First-principles data

Compound & System & Functional & Remark & Result \\
\hline
shorted MIM capacitor with a wurtzite Al0.67Sc0.33N(0001) dielectric and Mo(110) electrodes & 8 cation planes thick, ordered alloy with zigzag chains of the rarer cation, bcc Mo strained to fit the film, single domain, with Y in place of all the outermost cations at its top interface, polarized away from the top interface & PBEsol on r2SCAN+rVV10 geometries & not checked against measurements; carriers spilled into the film in r2SCAN+rVV10, so barriers and fields reflect a pinned band edge, not the interface & out-of-plane electric field in the film (negative if it opposes the polarization) 10.0 MV/cm \\
a shorted capacitor of wurtzite Al0.67Sc0.33N (0001) between Nb(111) electrodes & 8 cation planes thick, ordered alloy with zigzag chains of the rarer cation, bcc Nb strained to fit the film, abrupt single-domain model & LDA on r2SCAN+rVV10 geometries & not checked against measurements; the electrode is strained by up to 5.3% & out-of-plane electric field in the film (negative if it opposes the polarization) -1.3 MV/cm \\
shorted Hf0.5Zr0.5O2-based FeCAP (Pca21 phase, (111) orientation) with Pt(111) electrodes & 6 cation planes thick, ordered alloy, fcc Pt strained to fit the film, abrupt single-domain model, polarization counted from cubic fluorite, with Ta in place of all the outermost cations and 1/2 O added for each outermost cation at its top interface, polarized toward the top interface & LDA on r2SCAN+rVV10 geometries & not checked against measurements; an electrode reconstructed & out-of-plane electric field in the film (negative if it opposes the polarization) -1.4 MV/cm \\
ferroelectric o-phase (Pca21) Hf0.5Zr0.5O2 (001) layer between two grounded Ti-terminated TiN (111) contacts & 8 cation planes (ordered alloy), rock-salt TiN under strain to fit the film, abrupt single-domain interfaces, polarization taken relative to cubic fluorite, Ru for the metal of the electrode's first plane at the top interface, polarized away from the top interface & RPBE on r2SCAN+rVV10 geometries & not checked against measurements; the film became distorted at an interface & out-of-plane electric field in the film (negative if it opposes the polarization) -5.1 MV/cm \\
ferroelectric o-phase (Pca21) HfO2 (001) layer between two grounded Ti-terminated TiN (111) contacts & 8 cation planes thick, rock-salt TiN strained to fit the film, abrupt single-domain model, polarization counted from cubic fluorite, with 1/2 O removed and 1/2 N added for each outermost cation at its top interface, polarized toward the top interface & TASK on r2SCAN+rVV10 geometries & not checked against measurements; a band edge is near the Fermi level in r2SCAN+rVV10, so carriers may spill into the film & out-of-plane electric field in the film (negative if it opposes the polarization) -6.5 MV/cm \\
shorted MIM capacitor with a wurtzite AlN(0001) dielectric and Pt(111) electrodes & 8 cation planes thick, fcc Pt strained to fit the film, abrupt single-domain model, with 1/3 H added for each outermost cation at its top interface, polarized away from the top interface & LDA on r2SCAN+rVV10 geometries & not checked against measurements; an electrode reconstructed & out-of-plane electric field in the film (negative if it opposes the polarization) 0.3 MV/cm \\
short-circuited metal-insulator-metal stack of Rh(110), monoclinic P21/c ZrO2(001) and Rh(110) & 8 cation planes thick, polar-phase lattice imposed, twofold axis a aligned with the polar phase's long axis, fcc rhodium strained to the film, atomically sharp single-domain model & r2SCAN+rVV10 & not checked against measurements & out-of-plane electric field in the film (magnitude) 0.0 MV/cm \\
shorted metal-insulator-metal capacitor with RhAl(110) electrodes and a wurtzite ZnO(0001) dielectric & film thickness 8 cation planes, CsCl-structured RhAl strained in-plane to match the film, atomically sharp interfaces, single-domain state & LDA on r2SCAN+rVV10 geometries & not checked against measurements; the electrode is strained by up to 6.0%; carriers spilled into the film in r2SCAN+rVV10, so barriers and fields reflect a pinned band edge, not the interface & out-of-plane electric field in the film (negative if it opposes the polarization) 5.5 MV/cm \\